{"compound": "cubic Ho4RhCd", "space_group": "F-43m, #216", "method": "r2SCAN", "volume [Å³ per atom]": 25}
{"compound": "orthorhombic La3RuN", "space_group": "Pnma, #62", "method": "r2SCAN", "electrons per atom (filled shells, N 2p)": 3.9, "band centre from the Fermi level (filled shells, N 2p) [eV]": -2.70}